DFT results

At the r²SCAN+D3(BJ) level, HfS (I41md) (remark: doubtful: the gap is so narrow that the bands may be crossed or inverted) shows a calculated smallest valence-to-conduction band gap at the same k-point of 0.172 eV.

According to DFT (r2SCAN), Ca2MgS3 (P-3m1) has a directional harmonic mean hole mass ⟨1/mh*⟩⁻¹ of 0.559 m_0.

According to hybrid DFT (HSE06), the Rb2IrO2F4 (1 1 0) surface (C2/m) (20.7-Å-thick slab) has a total magnetic moment per atom of 0.11 μ_B/atom.

At the DFT (r2SCAN) level, Cs3RbPd2H8 (P-4) shows a bulk modulus B0 of 13 GPa.

At the MS-PBEl level, V3S4 (C2/m) (remark: doubtful: it includes the strain energy of another functional's geometry) shows a ΔHf of -1.02 eV/atom.

At the DFT (r2SCAN) level, the (11-20) surface of Hf2CSn (R3m) (9.9 Å film) shows a ⟨dNN⟩ of 2.393 Å, a geometric slab thickness excluding atomic radii of 8.222 Å and a shortest interatomic distance of 2.111 Å.

According to r²SCAN+D3(BJ)-ATM, the Sc2ZrO (1 0 0) surface (Cmmm) (7.2-Å-thick slab) has a surface energy γ of 1.47 J m⁻².

At the DFT (r2SCAN) level, a neutral Ga vacancy (site 3 of 4) in InGa4As4Sb (Cm) (supercell of 30 atoms) shows a mean radial displacement of the defect's first coordination shell (positive outward) of -0.173 Å and a maximum atomic displacement in the host lattice of 0.310 Å.

According to hybrid DFT (HSE06), a (001)-oriented film of GeO2 (around 10 angstroms thick, outermost oxygen swapped out for sulfur) has a VBM depth below vacuum of 7.99 eV.

According to MACE-MPA-0 (machine-learned potential), MnRh5In4 (P4/mmm) has a lowest zone-center optical phonon frequency (negative if imaginary) of 54.54 cm^-1.

According to HSE12, the Ni4ZnAl3 (1 1 0) surface (P4/mmm) (6.1-Å-thick slab) has a calculated E_gap of 0.00 eV.

According to DFT (r2SCAN), a neutral O vacancy (site 3 of 3) in Ca3MgO4 (Pmmm) (supercell of 32 atoms) has a calculated largest eigenvalue gap in the neighborhood of the Fermi level of 2.533 eV and a calculated energy of the lowest unoccupied state relative to the highest occupied state of 1.620 eV.